DFT results

formula & space group & system & method & remark & result \\
\hline
Rh$_4$Sb$_4$SeS$_3$ & R3 & (0001) biaxial strain, ε$_∥$ = +3%, ε$_⊥$ = 0 & GLLB-SC & - & harmonic mean of the directional hole effective masses 0.374 mₑ \\
Mg$_2$In$_2$Se$_3$Te$_2$ & P$\bar{3}$m1 & - & rev-vdW-DF2 & - & harmonic mean of the directional hole effective masses 0.260 mₑ \\
Mg$_2$SnSiN$_4$ & I$\bar{4}$2m & - & optB88-vdW & - & harmonic mean of the directional hole effective masses 1.413 mₑ \\
RbCdCO$_3$F & P$\bar{6}$m2 & - & PBEsol+D3(BJ) & doubtful & harmonic mean of the directional hole effective masses 6.053 mₑ \\
Cu$_2$HPSe$_4$ & P1 & in the Cu$_2$HPS$_4$ lattice & r²SCAN & - & harmonic mean of the directional hole effective masses 0.278 mₑ \\
SiN2 & Pa-3 & - & mBJ & doubtful & harmonic mean of the directional hole effective masses 0.730 mₑ \\
BaSe$_2$Te & P$\bar{4}$2$_1$m & - & r²SCAN & - & harmonic mean of the directional hole effective masses 1.190 mₑ \\
Ni2In-type barium fluoride & - & at 4 GPa & GGA-PBEsol & - & harmonic mean of the directional hole effective masses 2.068 mₑ; median optical excitation energy 12.67 eV \\